Calculated properties

Nb (Im-3m), interstitial O, most stable site, O next to 6 Nb, O taken from O2 gas by r2SCAN+rVV10 on rescaled r2SCAN geometries (remark: the same calculation in r2SCAN missed its lab check on heats of solution) => solution energy (without zero-point energy) -4.45 eV, solution energy (with zero-point energy from r2SCAN) -4.42 eV
CoSi2 (Fm-3m, No. 225), Si-site Mo by optB86b-vdW on r2SCAN geometries (remark: not checked against measurements) => solution energy (against bulk Mo and bulk Si) 0.68 eV
single Tl atom inserted into an amorphous SiCN:H network with 39 at.% H, charge state q = 0, lowest-energy site per supercell, averaged over supercells by r2SCAN+rVV10 on r2SCAN geometries (remark: not checked against measurements; the glass is a bond-switching model) => solution energy (against bulk Tl) 1.33 eV, solution energy (against a free Tl atom) -1.02 eV
Rh (Fm-3m, No. 225), S in an interstitial position, energetically preferred site, S with 6 neighboring Rh, referenced to S2 gas by RPBE on rescaled r2SCAN geometries (remark: not checked against measurements) => solution energy (without zero-point energy) 1.29 eV, solution energy (with zero-point energy from r2SCAN) 1.35 eV
an extra Ru atom in hydrogenated amorphous silicon nitride (SiN:H) with 20% H, charge +1, Fermi level at mid-gap, mean over cells' lowest sites by HSE06 on r2SCAN geometries (remark: not checked against measurements; the glass is a bond-switching model; the glass settled further in some cells) => solution energy (against a free Ru atom) -3.01 eV
single Ca interstitial in a-C:H with 36% H content, charge state q = +2, electron chemical potential at midgap, average over the cells' most stable sites by DD-PBE0 on r2SCAN geometries (remark: not checked against measurements; the glass is a bond-switching model; the glass settled further in some cells) => solution energy (against a free Ca atom) 0.00 eV
Os (P6_3/mmc, No. 194), W at a substitutional site by PBEsol on r2SCAN geometries (remark: not checked against measurements) => solution energy (against bulk W) -0.32 eV
NiAl (Pm-3m, No. 221), Al-site Ag by r2SCAN meta-GGA (remark: not checked against measurements) => solution energy (against bulk Ag and bulk Al) 1.95 eV
porous OSG (SiCOH) network of composition Si27C18O45H54 with three Si atoms for every two methyl groups, one NH3 molecule, most stable site in a single supercell, center 2.47 Å from the nearest unperturbed host atom, shortest guest–host distance d(H–O) = 2.39 Å by PBE0-D3(BJ) on r2SCAN+rVV10 geometries (remark: not checked against measurements; the glass is a bond-switching model) => solution energy (from the free gas, negative if bound) -0.36 eV
TiAl3 (I4/mmm, No. 139), N in an interstitial position, energetically preferred site, N with 4 Al and 2 Ti neighbors, referenced to N2 gas by r2SCAN meta-GGA (remark: not checked against measurements) => solution energy (without zero-point energy) -0.90 eV, solution energy (with zero-point energy) -0.88 eV
NbN (P-6m2, No. 187), N-site Co by PBEsol on r2SCAN geometries (remark: not checked against measurements) => solution energy (against bulk Co and N2) 7.47 eV
TiSi2 (Fddd), interstitial B, most stable site, B next to 4 Si and 2 Ti, B taken from B2H6 with release of H2 by r2SCAN+rVV10 on rescaled r2SCAN geometries (remark: not checked against measurements) => solution energy (without zero-point energy) 0.65 eV, solution energy (with zero-point energy from r2SCAN) 0.31 eV
Al3Sc (Pm-3m, No. 221), Sc-site In by optB86b-vdW on r2SCAN geometries (remark: not checked against measurements) => solution energy (against bulk In and bulk Sc) 3.53 eV
Co (Fm-3m), interstitial B, ferromagnetic, most stable site, B next to 6 Co, B taken from α-rhombohedral B by PBEsol on rescaled RPBE geometries (remark: the same calculation in RPBE missed its lab check on heats of solution) => solution energy (without zero-point energy) 0.19 eV
an extra Mo atom in hydrogenated amorphous silicon nitride (SiN:H) with 20% H, charge +2, Fermi level at mid-gap, mean over cells' lowest sites by DD-PBE0 on r2SCAN geometries (remark: not checked against measurements; the glass is a bond-switching model; the glass settled further in some cells) => solution energy (against a free Mo atom) -1.45 eV
a-SiCN:H with 21 at.% H (modeled as Si46N32C26H28), one NO molecule, most stable site in a single supercell, center 2.16 Å from the nearest unperturbed host atom, shortest guest–host distance d(O–H) = 2.21 Å by r2SCAN on r2SCAN+rVV10 geometries (remark: not checked against measurements; the glass is a bond-switching model; the search can miss sites where the gas takes an electron or reacts; for the intact gas, which may also react with the glass) => solution energy (from the free gas, negative if bound) 0.15 eV
non-crystalline SiO2, one Xe atom, most stable site in a single supercell, center 3.54 Å from the nearest unperturbed host atom, shortest guest–host distance d(Xe–O) = 3.58 Å by r2SCAN+rVV10 (remark: not checked against measurements; a learned potential made the glass) => solution energy (from the free gas, negative if bound) -0.46 eV, zero-point correction to the solution energy 0.01 eV
non-crystalline Si2N2O, one H2O molecule, most stable site in a single supercell, center 3.14 Å from the nearest unperturbed host atom, shortest guest–host distance d(H–N) = 2.48 Å by r2SCAN+rVV10 (remark: not checked against measurements; a learned potential made the glass; for the intact gas, which may also react with the glass) => solution energy (from the free gas, negative if bound) -0.64 eV, zero-point correction to the solution energy 0.05 eV
extra sodium atom in amorphous SiOₓ where x = 1.75, charge state q = +1, electron chemical potential at midgap, average over the cells' most stable sites by r2SCAN+rVV10 on r2SCAN geometries (remark: not checked against measurements; the glass is a bond-switching model) => solution energy (against bulk Na) -1.13 eV, solution energy (against a free Na atom) -2.27 eV
Ta2N (P-31m, No. 162), N-site Au, lowest-energy inequivalent site by RPBE on r2SCAN geometries (remark: not checked against measurements) => solution energy (against bulk Au and N2) 8.00 eV
TaSi2 (P6222), Mn on Si's site by r2SCAN meta-GGA (remark: not checked against measurements) => solution energy (against bulk Mn and bulk Si) 0.83 eV
TiAl (P4/mmm), P trapped at a vacancy of Al, P next to 8 Ti and 4 Al, including the vacancy's formation, P taken from PH3 with release of H2, removed Al referred to the pure element by RPBE on rescaled r2SCAN geometries (remark: not checked against measurements; run without spin, though r2SCAN would give the crystal moments) => solution energy (without zero-point energy) -0.24 eV, solution energy (with zero-point energy from r2SCAN) -0.44 eV
Nb2N (P-31m, No. 162), N-site Al, lowest-energy inequivalent site by PBEsol on r2SCAN geometries (remark: not checked against measurements) => solution energy (against bulk Al and N2) 6.95 eV
an extra Al atom in amorphous Nb2O5, charge +3, Fermi level at mid-gap, mean over cells' lowest sites by r2SCAN+rVV10 on r2SCAN geometries (remark: not checked against measurements; a learned potential made the glass) => solution energy (against bulk Al) -6.78 eV, solution energy (against a free Al atom) -10.52 eV
TaN (P-6m2, No. 187), N-site Ni, chemical potentials bounded by the elemental phases or spontaneous vacancy formation, competing compounds not considered by optB86b-vdW on r2SCAN geometries (remark: not checked against measurements; may not be converged with the cell's size) => solution energy (Ta-rich, Ni from bulk Ni) 5.07 eV, solution energy (N-rich, Ni from bulk Ni) 7.73 eV
hydrogenated silicon nitride glass (SiN:H, H atomic fraction 20%) represented by Si44N62H26, one Ar atom, most stable site in a single supercell, center 2.05 Å from the nearest unperturbed host atom, shortest guest–host distance d(Ar–H) = 2.28 Å by PBE0-D3(BJ) on r2SCAN+rVV10 geometries (remark: not checked against measurements; the glass is a bond-switching model) => solution energy (from the free gas, negative if bound) 0.40 eV
NiSi (Pnma, No. 62), Li in an interstitial position by RPBE on r2SCAN geometries (remark: not checked against measurements) => solution energy (against bulk Li) 1.50 eV
non-crystalline HfO2, one H2O molecule, most stable site in a single supercell, center 2.45 Å from the nearest unperturbed host atom, shortest guest–host distance d(H–O) = 1.56 Å by PBE0-D3(BJ) on r2SCAN+rVV10 geometries (remark: not checked against measurements; a learned potential made the glass; for the intact gas, which may also react with the glass) => solution energy (from the free gas, negative if bound) -1.20 eV
RuAl (Pm-3m, No. 221), Ru-site W, chemical potentials bounded by the elemental phases or spontaneous vacancy formation, competing compounds not considered by optB86b-vdW on r2SCAN geometries (remark: not checked against measurements) => solution energy (Ru-rich, W from bulk W) 1.40 eV, solution energy (Al-rich, W from bulk W) 0.14 eV
RuSi (Pm-3m, No. 221), F in an interstitial position, F dissolved from F2 gas into its most stable position, adjacent to 1 Si, with off-site displacement of host Si by r2SCAN+rVV10 on rescaled r2SCAN geometries (remark: not checked against measurements) => solution energy (without zero-point energy) 2.33 eV, solution energy (with zero-point energy from r2SCAN) 2.38 eV
Ti2AlN (P63/mmc), Co on N's site by PBEsol on r2SCAN geometries (remark: not checked against measurements) => solution energy (against bulk Co and N2) 7.13 eV
TiAlN2 (I4_1/amd, No. 141), N-site Au, atomically ordered alloy by r2SCAN meta-GGA (remark: not checked against measurements) => solution energy (against bulk Au and N2) 10.27 eV